Calculated properties

Calculations on the (101) surface of CaPd4In2 (space group I4/mcm) (11.6 Å thin film) with PBEsol yield an E_surf of 1.26 J/m².